Simulation summary

Task: estimate the LAK ΔSCF on r2SCAN geometries result for an O atom (neighbours In at 2.03 Å (which has 5 O), In at 2.09 Å (6 O), In at 2.16 Å (4 O); 3.35 Å from the defect) at an O vacancy (charge 0; the missing O was bonded to 3 In and 1 Ga; nearest metals In at 1.7 Å, Ga at 1.8 Å, In at 2.4 Å, In at 2.6 Å and Zn at 3.3 Å) in low-density amorphous InGaZnO₄ (5.53 g/cm³) (remark: not checked against measurements; a learned potential made the glass).
Answer: XPS chemical shift ΔE_b of the O 1s level relative to its mean in the defect-free film -1.06 eV